According to PET-MAD-S 1.6+D3(BJ) (machine-learned potential), monoclinic Sc2In2AlGa2N7 in Cm has a cell volume per atom of 10.6 Å3/atom. According to PBEsol+DMFT, a (110) slab of tetragonal WMo2Co2 in I4mm (t_film = 4.4 Å) has a computed Eg of 0.00 eV. At the hybrid DFT (HSE06) level, a (010) slab of monoclinic La2S3 (lanthanum sulfide) in C2/m (t_film = 6.3 Å) shows a computed Eg of 3.17 eV. Experimentally, bulk La2S3 (phase not stated) has a band gap of 2.8 eV. At the vdW-DF2 level, neutral Sn_i in trigonal V2SnO6 in P-31m (27-atom simulation cell, with respect to the elemental phases) (remark: doubtful) shows a formation energy of 5.64 eV. At the optB86b-vdW level, neutral S_W (6-fold site) in a sheet of WSTe (36-atom simulation cell, with respect to the elemental phases) (remark: doubtful: it includes the strain energy of another functional's geometry) shows a formation energy of 4.36 eV. According to DFT (r2SCAN), Y_La in tetragonal LaIrAl6 in P4/mmm (on 1 of 4 sublattice sites) has a mean density of states in a window of roughly ±0.4 eV centred on EF of 0.303 states/eV per atom. At the DFT-PBEsol level, the (101) surface of SrCu4Ga4 in I4/m (7.9 Å film) shows a surface energy σ of 1.11 J m⁻². According to DFT (LDA), a (0001) film of Al (about 14 Å thick, with In for the outermost Al) has a computed Eg of 0.00 eV. At the DFT (LDA) level, trigonal Hf2TiTe6 in P-3m1 shows a mean density of states in a window of roughly ±0.4 eV centred on EF of 0.387 states/eV per atom. According to r²SCAN-L, a (11-20) slab of trigonal Na2ThP2 in P-3m1 (t_film = 10.9 Å) has an E_vac − E_VBM of 3.71 eV. At the DFT (r2SCAN) level, a neutral Se-on-S antisite (site 4 of 4) in Cd2SSe in R3m (48-atom cell, from the pure elements) shows a formation energy of 0.11 eV. According to mBJ, B_C in eitelite Na2MgC2O6 (on 1 of 8 sublattice sites) has a net spin magnetisation per cell of 1 μ_B and a highest spin magnetic moment among all atomic sites of 0.343 μ_B.